Calculated properties

1. BaGeN₂ (010) surface [Cmce, #64], against: water: r2SCAN+rVV10 semilocal ionization energy 2.07 eV, semilocal electron affinity χ = E_vac − EC -0.64 eV
2. V3F14 [I4/m], (001) surface: r2SCAN+rVV10 (remark: about 0.7 eV less on a face of like energy) semilocal ionization energy 9.02 eV, semilocal electron affinity χ = E_vac − EC 7.64 eV
3. Cd5(SH)2S3Br2 [P21/m], (001) surface: r2SCAN+rVV10 semilocal ionization energy 7.31 eV, semilocal electron affinity χ = E_vac − EC 5.95 eV
4. SrCa₂WO₆ (112̄0) surface [R3, #146], atoms: as cut, against: GaN: r2SCAN meta-GGA semilocal ionization energy 8.41 eV, semilocal electron affinity χ = E_vac − EC 4.49 eV, E_CBM − E_CBM(GaN) at the semi-local DFT level -0.88 eV, hole barrier height Φh from GaN (semilocal DFT) 2.44 eV, limiting barrier height for carriers from GaN without a hybrid functional -0.88 eV
5. BeAs2O6 [C2/c], (110) surface, against: GaAs: r2SCAN+rVV10 semilocal ionization energy 9.81 eV, semilocal electron affinity χ = E_vac − EC 5.98 eV
6. lithium gallium telluride (LiGaTe₂) [Pna2₁, #33], (010) facet, against: water: r2SCAN meta-GGA semilocal ionization energy 5.68 eV, semilocal electron affinity χ = E_vac − EC 3.68 eV
7. lanthanum oxyorthosilicate (La₂SiO₅) [P2₁/c, #14], (101̄) facet: r2SCAN meta-GGA semilocal ionization energy 6.23 eV, semilocal electron affinity χ = E_vac − EC 1.12 eV
8. Ra₂Ba₂O(O₂)₃ (001) surface [P4/nmm, #129]: r2SCAN meta-GGA (remark: about 0.9 eV less on a face of like energy) semilocal ionization energy 3.80 eV, semilocal electron affinity χ = E_vac − EC 1.67 eV
9. PbMnF₈ (100) surface [C2/m, #12]: r2SCAN+rVV10 semilocal ionization energy 9.95 eV, semilocal electron affinity χ = E_vac − EC 7.63 eV
10. TlIn₂(BO₃)₃ (101̄4) surface [P3̄c1, #165]: r2SCAN+rVV10 semilocal ionization energy 7.50 eV, semilocal electron affinity χ = E_vac − EC 5.05 eV
11. TlGeAsO₆ (112̄2) surface [P312, #149]: r2SCAN+rVV10 (remark: about 0.8 eV more on a face of like energy) semilocal ionization energy 7.58 eV, semilocal electron affinity χ = E_vac − EC 6.19 eV
12. ZnGaOF₃ (010) surface [Pmn2₁, #31]: r2SCAN+rVV10 semilocal ionization energy 8.09 eV, semilocal electron affinity χ = E_vac − EC 4.91 eV
13. Cd5(SH)S4Cl [Pmn21], (010) surface: r2SCAN+rVV10 semilocal ionization energy 6.54 eV, semilocal electron affinity χ = E_vac − EC 4.88 eV
14. Li5Nb4SbF30 [P3], (0001) surface: r2SCAN+rVV10 semilocal ionization energy 10.94 eV, semilocal electron affinity χ = E_vac − EC 4.80 eV
15. Cs₂AgYF₆ (110) surface [Fm3̄m, #225], against: InP: r2SCAN+rVV10 (remark: about 1.4 eV less on a face of like energy) semilocal ionization energy 5.88 eV, semilocal electron affinity χ = E_vac − EC 2.08 eV
16. Y₂Sc₂O₄(OH)₂Se (0001) surface [R3̄m, #166]: r2SCAN+rVV10 semilocal ionization energy 1.48 eV, semilocal electron affinity χ = E_vac − EC -0.34 eV